Simulation summary

In on B's site in cubic BAs (space group F-43m) (neutral) was studied in PBEsol (partly with r²SCAN force constants) + T-matrix and Boltzmann transport (remark: the same calculation in r2SCAN missed its lab check; from a small supercell, whose images affect the defect strongly), where its threshold defect concentration (10% decrease in lattice thermal conductivity κ_lat, 300 K) equals 5.8e+17 per cm³ and its threshold defect concentration (50% decrease in lattice thermal conductivity κ_lat, 300 K) equals 6.3e+18 per cm³.

Within HSE06 (partly with r²SCAN force constants) + T-matrix and Boltzmann transport, a substitutional F impurity at the As site in zincblende AlAs (charge state 0, optimized geometry with off-center F, similar to an interstitial-vacancy complex) (remark: the same calculation in r2SCAN missed its lab check) is found to have a threshold defect concentration (10% decrease in lattice thermal conductivity κ_lat, 300 K) of 2.4e+18 per cm³ and a threshold defect concentration (50% decrease in lattice thermal conductivity κ_lat, 300 K) of 3.1e+19 per cm³.

Within PBEsol (partly with r²SCAN force constants) + T-matrix and Boltzmann transport, a substitutional Sr impurity at the In site in c-In₂O₃ (In position of site symmetry S₆, defect charge -1, electron-phonon scattering not included) (remark: the same calculation in r2SCAN missed its lab check on dopants that give free carriers; the defect's scattering is probably a little low) is found to have a threshold defect concentration (10% decrease in lattice thermal conductivity κ_lat, 300 K) of 1.2e+20 per cm³.

Si on Hf's site in monoclinic HfO2 (space group P21/c) (neutral, Si relaxed off the site, averaged over directions) was studied in r²SCAN + T-matrix and Boltzmann transport (remark: this method missed its lab check; the host's anharmonic force constants fit less well than usual), where its threshold defect concentration (10% decrease in lattice thermal conductivity κ_lat, 300 K) equals 2.8e+19 per cm³ and its threshold defect concentration (50% decrease in lattice thermal conductivity κ_lat, 300 K) equals 4.1e+20 per cm³.

Within r²SCAN + T-matrix and Boltzmann transport, H at an interstitial site in alpha-Al₂O₃ (q = -1, w/o free-carrier scattering, directional avg.) (remark: this method missed its lab check on dopants that give free carriers; the defect's scattering is probably a little low) is found to have a threshold defect concentration (10% decrease in lattice thermal conductivity κ_lat, 300 K) of 6.2e+19 per cm³.

A substitutional Sb impurity at the Al site in w-AlN (neutral charge state, isotropic average) was studied in r²SCAN + T-matrix and Boltzmann transport (remark: this method missed its lab check), where its threshold defect concentration (10% decrease in lattice thermal conductivity κ_lat, 300 K) equals 1.6e+18 per cm³ and its threshold defect concentration (50% decrease in lattice thermal conductivity κ_lat, 300 K) equals 3.1e+19 per cm³.

The Si vacancy in zincblende Ge₀.₅Si₀.₅ (ordered cell, defect charge +2, scattering by free carriers not included) was studied in r²SCAN + T-matrix and Boltzmann transport (remark: this method missed its lab check on dopants that give free carriers; the change in the bonds probably reaches beyond the atoms calculated; the real, disordered material conducts heat much less well; a lower structure may have been missed; this charge state may not be the stable one; rough, as an atom is too loosely held to be harmonic; sensitive to a small gap between the defect's levels), where its threshold defect concentration (10% decrease in lattice thermal conductivity κ_lat, 300 K) equals 5.2e+17 per cm³ and its threshold defect concentration (50% decrease in lattice thermal conductivity κ_lat, 300 K) equals 1e+19 per cm³.

A substitutional H impurity at the P site in cubic InP (space group F4̄3m) (charge state 0, optimized geometry with off-center H, similar to an interstitial-vacancy complex) was studied in HSE06 (partly with r²SCAN force constants) + T-matrix and Boltzmann transport (remark: the same calculation in r2SCAN missed its lab check), where its threshold defect concentration (10% decrease in lattice thermal conductivity κ_lat, 300 K) equals 8.5e+17 per cm³ and its threshold defect concentration (50% decrease in lattice thermal conductivity κ_lat, 300 K) equals 1.6e+19 per cm³.

Within HSE06 (partly with r²SCAN force constants) + T-matrix and Boltzmann transport, a substitutional N impurity at the O site in rutile SnO₂ (space group P4₂/mnm) (uncharged defect with 1 unpaired spin, mean over directions) (remark: the same calculation in r2SCAN missed its lab check; leaves out scattering by the defect's spin or reorientation) is found to have a threshold defect concentration (10% decrease in lattice thermal conductivity κ_lat, 300 K) of 4e+20 per cm³.

A substitutional Pb atom in diamond-cubic Ge (space group Fd3̄m) (charge-neutral) was studied in HSE06 (partly with r²SCAN force constants) + T-matrix and Boltzmann transport (remark: the same calculation in r2SCAN missed its lab check), where its threshold defect concentration (10% decrease in lattice thermal conductivity κ_lat, 300 K) equals 7.1e+18 per cm³ and its threshold defect concentration (50% decrease in lattice thermal conductivity κ_lat, 300 K) equals 1.7e+20 per cm³.

A substitutional As impurity at the Al site in cubic AlP (charge-neutral) was studied in r²SCAN + T-matrix and Boltzmann transport (remark: this method missed its lab check), where its threshold defect concentration (10% decrease in lattice thermal conductivity κ_lat, 300 K) equals 2.3e+18 per cm³ and its threshold defect concentration (50% decrease in lattice thermal conductivity κ_lat, 300 K) equals 4.2e+19 per cm³.

Within PBEsol (partly with r²SCAN force constants) + T-matrix and Boltzmann transport, a substitutional As impurity at the Si site in 3C-SiC (space group F4̄3m) (defects of charge +1, ignoring scattering from mobile carriers) (remark: the same calculation in r2SCAN missed its lab check on dopants that give free carriers; the defect's scattering is probably a little low; may not be converged in the phonon mesh) is found to have a threshold defect concentration (10% decrease in lattice thermal conductivity κ_lat, 300 K) of 5.8e+18 per cm³ and a threshold defect concentration (50% decrease in lattice thermal conductivity κ_lat, 300 K) of 1.1e+20 per cm³.

A substitutional Si impurity at the N site in hexagonal GaN (q = -1, w/o free-carrier scattering, directional avg.) was studied in HSE06 (partly with r²SCAN force constants) + T-matrix and Boltzmann transport (remark: the same calculation in r2SCAN missed its lab check on dopants that give free carriers; the defect's scattering is probably a little low; the change in the bonds probably reaches beyond the atoms calculated), where its threshold defect concentration (10% decrease in lattice thermal conductivity κ_lat, 300 K) equals 8.5e+18 per cm³ and its threshold defect concentration (50% decrease in lattice thermal conductivity κ_lat, 300 K) equals 1.3e+20 per cm³.

Within HSE06 (partly with r²SCAN force constants) + T-matrix and Boltzmann transport, a substitutional I atom in diamond cubic Si (defects of charge +1, ignoring scattering from mobile carriers) (remark: the same calculation in r2SCAN missed its lab check on dopants that give free carriers; rough, as its electronic state depends on the k-points) is found to have a threshold defect concentration (10% decrease in lattice thermal conductivity κ_lat, 300 K) of 1.6e+18 per cm³ and a threshold defect concentration (50% decrease in lattice thermal conductivity κ_lat, 300 K) of 3.6e+19 per cm³.

Within HSE06 (partly with r²SCAN force constants) + T-matrix and Boltzmann transport, H on C's site in C (space group Fd-3m) (charge -1, 2 unpaired electrons, H relaxed off the site, no free-carrier scattering) (remark: the same calculation in r2SCAN missed its lab check on dopants that give free carriers; leaves out scattering by the defect's spin or reorientation; from a small supercell, whose images affect the defect strongly) is found to have a threshold defect concentration (10% decrease in lattice thermal conductivity κ_lat, 300 K) of 2.6e+18 per cm³ and a threshold defect concentration (50% decrease in lattice thermal conductivity κ_lat, 300 K) of 3.7e+19 per cm³.

A substitutional C impurity at the O site in wurtzite ZnO (neutral charge state, spin moment 2 μB, orientationally averaged) was studied in HSE06 (partly with r²SCAN force constants) + T-matrix and Boltzmann transport (remark: the same calculation in r2SCAN missed its lab check; leaves out scattering by the defect's spin or reorientation; the change in the bonds probably reaches beyond the atoms calculated; from a small supercell, whose images affect the defect strongly), where its threshold defect concentration (10% decrease in lattice thermal conductivity κ_lat, 300 K) equals 1.2e+19 per cm³ and its threshold defect concentration (50% decrease in lattice thermal conductivity κ_lat, 300 K) equals 1.8e+20 per cm³.

Within PBEsol (partly with r²SCAN force constants) + T-matrix and Boltzmann transport, a substitutional Se impurity at the O site in MgO (space group Fm3̄m) (charge-neutral) (remark: the same calculation in r2SCAN missed its lab check) is found to have a threshold defect concentration (10% decrease in lattice thermal conductivity κ_lat, 300 K) of 1.7e+19 per cm³ and a threshold defect concentration (50% decrease in lattice thermal conductivity κ_lat, 300 K) of 2.9e+20 per cm³.

Within PBEsol (partly with r²SCAN force constants) + T-matrix and Boltzmann transport, a substitutional P impurity at the Sb site in cubic GaSb (charge-neutral) (remark: the same calculation in r2SCAN missed its lab check; the host's gap nearly or wholly closes in this functional) is found to have a threshold defect concentration (10% decrease in lattice thermal conductivity κ_lat, 300 K) of 2.4e+19 per cm³ and a threshold defect concentration (50% decrease in lattice thermal conductivity κ_lat, 300 K) of 3.5e+20 per cm³.

A substitutional Sr impurity at the Ga site in zincblende GaAs (space group F4̄3m) (q = -1, Sr relaxed off-site, no electron–phonon scattering) was studied in PBEsol (partly with r²SCAN force constants) + T-matrix and Boltzmann transport (remark: the same calculation in r2SCAN missed its lab check on dopants that give free carriers; the defect's scattering is probably a little low; from a small supercell, whose images affect the defect strongly; rough, as an atom is too loosely held to be harmonic), where its threshold defect concentration (10% decrease in lattice thermal conductivity κ_lat, 300 K) equals 1.9e+18 per cm³ and its threshold defect concentration (50% decrease in lattice thermal conductivity κ_lat, 300 K) equals 4.3e+19 per cm³.

A substitutional La impurity at the B site in zincblende BP (neutral charge state, relaxed off-site La configuration) was studied in PBEsol (partly with r²SCAN force constants) + T-matrix and Boltzmann transport (remark: the same calculation in r2SCAN missed its lab check; from a small supercell, whose images affect the defect strongly; the force constants are rough), where its threshold defect concentration (10% decrease in lattice thermal conductivity κ_lat, 300 K) equals 6.8e+17 per cm³ and its threshold defect concentration (50% decrease in lattice thermal conductivity κ_lat, 300 K) equals 1.3e+19 per cm³.

Interstitial O in BN (space group F-43m) (neutral) was studied in r²SCAN + T-matrix and Boltzmann transport (remark: this method missed its lab check), where its threshold defect concentration (10% decrease in lattice thermal conductivity κ_lat, 300 K) equals 6.8e+18 per cm³ and its threshold defect concentration (50% decrease in lattice thermal conductivity κ_lat, 300 K) equals 1.1e+20 per cm³.

Within HSE06 (partly with r²SCAN force constants) + T-matrix and Boltzmann transport, a substitutional As impurity at the N site in β-Si₃N₄ (neutral off-center As on the N 6h site, directionally averaged) (remark: the same calculation in r2SCAN missed its lab check; may not be converged in the phonon mesh; this method makes the pure crystal's conductivity far too high; a defect's relative effect may be much too large) is found to have a threshold defect concentration (10% decrease in lattice thermal conductivity κ_lat, 300 K) of 3e+18 per cm³ and a threshold defect concentration (50% decrease in lattice thermal conductivity κ_lat, 300 K) of 4.4e+19 per cm³.

A substitutional Cu impurity at the Ga site in zincblende GaP (defects of charge -2, ignoring scattering from mobile carriers) was studied in PBEsol (partly with r²SCAN force constants) + T-matrix and Boltzmann transport (remark: the same calculation in r2SCAN missed its lab check on dopants that give free carriers; the defect's scattering is probably a little low; the change in the bonds probably reaches beyond the atoms calculated), where its threshold defect concentration (10% decrease in lattice thermal conductivity κ_lat, 300 K) equals 4.1e+19 per cm³ and its threshold defect concentration (50% decrease in lattice thermal conductivity κ_lat, 300 K) equals 5.7e+20 per cm³.

Within PBEsol (partly with r²SCAN force constants) + T-matrix and Boltzmann transport, a substitutional vanadium impurity at the Zn site in ZnInGaO₄ (space group R3m) (orientationally averaged, ordered configuration, +3 charge state, without scattering by free carriers) (remark: the same calculation in r2SCAN missed its lab check on dopants that give free carriers; the defect's scattering is probably a little low; the real, disordered material conducts heat much less well) is found to have a threshold defect concentration (10% decrease in lattice thermal conductivity κ_lat, 300 K) of 2.1e+19 per cm³ and a threshold defect concentration (50% decrease in lattice thermal conductivity κ_lat, 300 K) of 4.4e+20 per cm³.